Task: estimate the DFT-HSE06 result for Ag₃CuBr₄ [P4̄3m].
Answer: alloy formation enthalpy from the F4̄3m parent compounds CuBr and AgBr 4.129 meV per atom

Q: What does DFT-r2SCAN give for AgCuBr₂ [P4̄m2] (remark: doubtful: the cell and its end members may not have kept one structure)?
A: The alloy formation enthalpy from the F4̄3m parent compounds CuBr and AgBr is 5.200 meV per atom.